DFT results

[SevenNet-0 (machine-learned potential)] wolframite NiWO4, (001)-plane biaxial strain: +2% (remark: not the ground state): strain energy = 5.762 meV per atom, mean in-plane stress σ∥ (positive = tensile) = 4.064 GPa
[PBEsol] ordered In0.25Al0.75N in No. 156, under biaxial strain of +2.4% in the (0001) plane, other dimensions fixed: strain energy = 16.92 meV per atom, mean in-plane stress σ∥ (positive = tensile) = 9.296 GPa
[r2SCAN+D3(BJ)] 3R-InSe, shear strain of +4.5% between the [1-100] and [0001] directions: strain energy = 1.992 meV per atom, shearing stress = 0.506 GPa
[vdW-DF2] ordered GaTe0.5Se0.5 in No. 187, +2.4% axial strain along [11-20] at fixed cross-section: strain energy = 3.028 meV per atom, axial stress under uniaxial loading (tensile positive) = 1.327 GPa
[GFN1-xTB (tight binding)] ordered Sn0.25Si0.75 in No. 44, +1.6% axial strain along [001] at fixed cross-section: strain energy = 2.401 meV per atom, axial stress under uniaxial loading (tensile positive) = 1.963 GPa
[MACE-MPA-0 (machine-learned potential)] BaCa2P2 in P-3m1, +3% uniaxial strain along [11-20], other dimensions held: strain energy = 5.832 meV per atom, axial stress under uniaxial loading (tensile positive) = 1.994 GPa
[MACE-MPA-0 (machine-learned potential)] CdMg3ZnS2Te3 in Cm, -1.6% biaxial strain in the (001) plane: strain energy = 2.753 meV per atom, mean in-plane stress σ∥ (positive = tensile) = -0.941 GPa
[LDA] CsO in No. 64, under uniaxial strain of +1.5% in the [010] direction: strain energy = 0.497 meV per atom, axial stress under uniaxial loading (tensile positive) = 0.515 GPa
[HSEsol] Mg2Pd3Sb in No. 164, (0001)-plane biaxial strain: +1.2% (remark: doubtful): strain energy = 3.588 meV per atom
[PET-MAD-S 1.6 (machine-learned potential)] MgCN2 in No. 166, (11-20)-plane biaxial strain: +1%: strain energy = 1.890 meV per atom, mean in-plane stress σ∥ (positive = tensile) = 2.750 GPa
[PBEsol] beta-PtO2, under uniaxial strain of -1.5% in the [001] direction: strain energy = 2.848 meV per atom, axial stress under uniaxial loading (tensile positive) = -5.340 GPa
[PBEsol] Ba3As2P4N8O6 in No. 2, under uniaxial strain of +1.2% in the [001] direction: strain energy = 0.887 meV per atom, axial stress under uniaxial loading (tensile positive) = 1.734 GPa
[r2SCAN] Lu2C3N6 in No. 167, under uniaxial strain of -0.8% in the [1-100] direction: strain energy = 0.143 meV per atom, axial stress under uniaxial loading (tensile positive) = -0.380 GPa
[PBEsol] 2H-YCuO2 in No. 194, under uniaxial strain of +0.8% in the [0001] direction: strain energy = 0.652 meV per atom, axial stress under uniaxial loading (tensile positive) = 1.744 GPa
[SevenNet-l3i5+D3(BJ) (machine-learned potential)] AgBiOSe in No. 129, (110)-plane biaxial strain: +1.5%: strain energy = 3.326 meV per atom, mean in-plane stress σ∥ (positive = tensile) = 1.870 GPa
[PBEsol] TaNbCo2Si2 in P-4m2, -1.5% biaxial strain in the (001) plane: strain energy = 8.537 meV per atom, mean in-plane stress σ∥ (positive = tensile) = -6.403 GPa
[PET-OMat-S (machine-learned potential)] ordered NiSn1.25Ge0.75 in No. 215, under uniaxial strain of +1.6% in the [001] direction: strain energy = 1.327 meV per atom, axial stress under uniaxial loading (tensile positive) = 1.399 GPa
[r2SCAN] Li3PTeSe3 in No. 8, under biaxial strain of +1.5% in the (100) plane, other dimensions fixed: strain energy = 2.130 meV per atom, mean in-plane stress σ∥ (positive = tensile) = 0.894 GPa
[PBEsol] SrAl2Te4 in No. 97, (001)-plane biaxial strain: -0.75%: strain energy = 0.633 meV per atom, mean in-plane stress σ∥ (positive = tensile) = -0.405 GPa
[PBEsol] Cs2SeI4 in No. 139, under biaxial strain of +3% in the (001) plane, other dimensions fixed: strain energy = 4.119 meV per atom, mean in-plane stress σ∥ (positive = tensile) = 0.405 GPa
[AM05] RbBrF2 in P63/mmc, +2% biaxial strain in the (0001) plane: strain energy = 1.341 meV per atom, mean in-plane stress σ∥ (positive = tensile) = 0.368 GPa
[r2SCAN+D3(BJ)-ATM] AlPO4 in No. 4, (001)-plane biaxial strain: +2.4%: strain energy = 1.670 meV per atom, mean in-plane stress σ∥ (positive = tensile) = 0.724 GPa
[PET-OMat-S (machine-learned potential)] AuCu3Zn4 in No. 123, shear strain of +1.5% between the [100] and [001] directions: strain energy = 0.603 meV per atom, shearing stress = 0.939 GPa
[r2SCAN+D3(BJ)-ATM] AlGa2NAs2 in No. 44, +2.25% axial strain along [100] at fixed cross-section: strain energy = 5.742 meV per atom, axial stress under uniaxial loading (tensile positive) = 4.474 GPa